First-principles data

When Ir_Ge in rutile GeO2 in P4_2/mnm, tetragonal (charge 0, spin 1/2, about D2h symmetry, nucleus: O with 2 Ge at 1.86 to 1.89 Å and 1 Ir at 1.97 Å, 1.97 Å from the atom with the most spin, mean of 4 alike) is calculated with r2SCAN on HSE06 geometries (remark: in a test radical the isotropic part was over 25% off the all-electron value), the ¹⁷O isotropic hyperfine coupling constant is -5.22 MHz and the anisotropic part b of the ¹⁷O hyperfine interaction (A∥ = a_iso + 2b) is -6.67 MHz.
We ran r2SCAN on HSE06 geometries on the (Ge_Zr–C_O) defect complex in monoclinic ZrO2 in P2_1/c, monoclinic (charge +1, spin 1/2, on the O site with 4 Zr at a mean 2.21 Å, about C1 symmetry, nucleus: O with 1 C at 1.41 Å and 3 Zr at 2.15 to 2.43 Å, 1.41 Å from the atom with the most spin) (remark: this charge is never the stable one; in a test radical the isotropic part was over 25% off the all-electron value) and found that its ¹⁷O isotropic hyperfine coupling constant is -27.4 MHz and its anisotropic part b of the ¹⁷O hyperfine interaction (A∥ = a_iso + 2b) is -20.9 MHz.
We ran PBEsol on HSE06 geometries on the (Sr_Hf–Nb_Hf) defect complex in baddeleyite-type HfO2 (charge -2, spin 1/2, about C1 symmetry, nucleus: O with 1 Hf at 1.98 Å, 1 Nb at 1.99 Å and 1 Sr at 2.43 Å, 1.99 Å from the atom with the most spin) and found that its ¹⁷O isotropic hyperfine coupling constant is 4.97 MHz, its anisotropic part b of the ¹⁷O hyperfine interaction (A∥ = a_iso + 2b) is -4.65 MHz and its Voronoi spin population of the atom is 0.046 electrons.
We ran r2SCAN on HSE06 geometries on the (H_i–Al_Ti) defect complex in rutile (TiO2) (charge -1, spin 1/2, about C1 symmetry, nucleus: O with 3 Ti at 1.87 to 2.03 Å, 2.03 Å from the atom with the most spin, the higher in isotropic coupling's size of 2 such) (remark: in a test radical the isotropic part was over 25% off the all-electron value) and found that its ¹⁷O isotropic hyperfine coupling constant is 3.60 MHz and its anisotropic part b of the ¹⁷O hyperfine interaction (A∥ = a_iso + 2b) is -1.88 MHz.
When Mn_Mg in Mg1 O1 (charge 0, spin 5/2, about Oh symmetry, nucleus: O with 5 Mg at 2.06 to 2.11 Å and 1 Mn at 2.16 Å, 2.16 Å from the atom with the most spin, mean of 6 alike) is calculated with DD-PBE0 on HSE06 geometries, the ¹⁷O isotropic hyperfine coupling constant is -8.13 MHz, the anisotropic part b of the ¹⁷O hyperfine interaction (A∥ = a_iso + 2b) is -1.16 MHz, the ¹⁷O quadrupolar coupling constant CQ is -0.25 MHz and the Voronoi spin population of the atom is 0.059 electrons.
When the (Ge_Al–C_O) defect complex in α-Al2O3 in R-3c, rhombohedral (charge +1, spin 1, about C1 symmetry, nucleus: O with 4 Al at 1.86 to 2.00 Å, 2.65 Å from the atom with the most spin) is calculated with DFT-HSE06, the ¹⁷O isotropic hyperfine coupling constant is -9.44 MHz, the anisotropic part b of the ¹⁷O hyperfine interaction (A∥ = a_iso + 2b) is -4.69 MHz, the ¹⁷O quadrupolar coupling constant CQ is 2.13 MHz, the η is 0.39, the Voronoi spin population of the atom is 0.053 electrons and the PAW-sphere s spin population of the atom is 0.003 electrons.
We ran DFT-HSE06 on Ti on Hf's site next to a vacancy of O in HfSiO4 in I41/amd (charge -1, spin 1/2, about Cs symmetry, nucleus: O with 1 Si at 1.61 Å, 1 Ti at 2.13 Å and 1 Hf at 2.20 Å, 2.13 Å from the atom with the most spin, mean of 2 alike) and found that its ¹⁷O isotropic hyperfine coupling constant is 5.10 MHz, its anisotropic part b of the ¹⁷O hyperfine interaction (A∥ = a_iso + 2b) is -1.91 MHz, its Voronoi spin population of the atom is 0.019 electrons, its PAW-sphere s spin population of the atom is -0.001 electrons and its PAW-sphere p spin population of the atom is 0.003 electrons.
When Sc_Hf in ordered Hf0.5Zr0.5O2 in Pc, monoclinic (polar orthorhombic phase, Hf and Zr in alternate (001) planes, charge +1, spin 1, about C1 symmetry, nucleus: O with 1 Hf at 2.03 Å, 1 Sc at 2.14 Å and 1 Zr at 2.15 Å, 2.65 Å from the atom with the most spin) is calculated with DD-PBE0 on HSE06 geometries (remark: a lower, rearranged state exists), the ¹⁷O isotropic hyperfine coupling constant is -6.28 MHz, the anisotropic part b of the ¹⁷O hyperfine interaction (A∥ = a_iso + 2b) is -4.30 MHz, the ¹⁷O quadrupolar coupling constant CQ is -1.29 MHz and the Voronoi spin population of the atom is 0.081 electrons.
We ran r2SCAN on HSE06 geometries on the (Be_Ga–Al_Ga) defect complex in beta-Ga2O3 (charge +1, spin 1, on the Ga site with 4 O at a mean 1.84 Å and the Ga site with 6 O at a mean 2.00 Å, about C1 symmetry, nucleus: O with 3 Ga at 1.87 to 1.98 Å, 4.65 Å from the atom with the most spin) (remark: in a test radical the isotropic part was over 25% off the all-electron value) and found that its ¹⁷O isotropic hyperfine coupling constant is -27.0 MHz and its anisotropic part b of the ¹⁷O hyperfine interaction (A∥ = a_iso + 2b) is -19.7 MHz.
When the (O_i–S_O) defect complex in α-quartz SiO2 (charge +1, spin 1/2, about C1 symmetry, nucleus: O with 2 Si at 1.62 Å, 3.07 Å from the atom with the most spin) is calculated with DD-PBE0 on HSE06 geometries, the ¹⁷O isotropic hyperfine coupling constant is -12.3 MHz, the anisotropic part b of the ¹⁷O hyperfine interaction (A∥ = a_iso + 2b) is -2.67 MHz, the ¹⁷O quadrupolar coupling constant CQ is -5.36 MHz and the Voronoi spin population of the atom is 0.021 electrons.
When the (Si_Y–Si_Y) defect complex in bixbyite Y2O3 (charge +1, spin 1/2, on the Y site with 6 O at a mean 2.28 Å and the Y site with 6 O at a mean 2.28 Å, about C1 symmetry, nucleus: O with 4 Y at 2.24 to 2.29 Å, 4.23 Å from the atom with the most spin) is calculated with DFT-HSE06 (remark: this charge is never the stable one), the ¹⁷O isotropic hyperfine coupling constant is -15.7 MHz, the anisotropic part b of the ¹⁷O hyperfine interaction (A∥ = a_iso + 2b) is -3.21 MHz, the ¹⁷O quadrupolar coupling constant CQ is -1.06 MHz, the η is 0.19, the Voronoi spin population of the atom is 0.061 electrons and the PAW-sphere s spin population of the atom is 0.002 electrons.